Simulation summary

Formula & Space group & Functional & Result \\
\hline
Zr5AgSb3 & P63/mcm & r²SCAN & first moment of the normalized zirconium partial phonon density of states 155 1/cm; first moment of the normalized silver partial phonon density of states 118 1/cm; first moment of the normalized antimony partial phonon density of states 133 1/cm \\
LiMnF$_{4}$·H$_{2}$O & Pnma & r2SCAN+U & first moment of the normalized lithium partial phonon density of states 334 1/cm; first moment of the normalized manganese partial phonon density of states 304 1/cm; first moment of the normalized oxygen partial phonon density of states 387 1/cm; first moment of the normalized hydrogen partial phonon density of states 1685 1/cm; first moment of the normalized fluorine partial phonon density of states 287 1/cm \\
layered perovskite LiLaTiO$_{4}$ & - & r²SCAN & first moment of the normalized lithium partial phonon density of states 377 1/cm; first moment of the normalized lanthanum partial phonon density of states 140 1/cm; first moment of the normalized titanium partial phonon density of states 347 1/cm; first moment of the normalized oxygen partial phonon density of states 397 1/cm \\
CsTiCl3 & C2/m & r2SCAN+U+rVV10 & first moment of the normalized cesium partial phonon density of states 52 1/cm; first moment of the normalized titanium partial phonon density of states 205 1/cm; first moment of the normalized chlorine partial phonon density of states 162 1/cm \\
beta-LiAsSe$_{2}$ & - & r²SCAN & first moment of the normalized lithium partial phonon density of states 200 1/cm; first moment of the normalized arsenic partial phonon density of states 161 1/cm; first moment of the normalized selenium partial phonon density of states 122 1/cm \\
EuPS$_{3}$ & P2$_{1}$/c & r²SCAN & first moment of the normalized europium partial phonon density of states 77 1/cm; first moment of the normalized phosphorus partial phonon density of states 414 1/cm; first moment of the normalized sulfur partial phonon density of states 237 1/cm \\
Sr3Ni2O6 & R-3c & r2SCAN+U & first moment of the normalized strontium partial phonon density of states 154 1/cm; first moment of the normalized nickel partial phonon density of states 268 1/cm; first moment of the normalized oxygen partial phonon density of states 403 1/cm \\
CuZnRhO$_{4}$ & Imma & r²SCAN & first moment of the normalized copper partial phonon density of states 241 1/cm; first moment of the normalized zinc partial phonon density of states 179 1/cm; first moment of the normalized rhodium partial phonon density of states 265 1/cm; first moment of the normalized oxygen partial phonon density of states 458 1/cm \\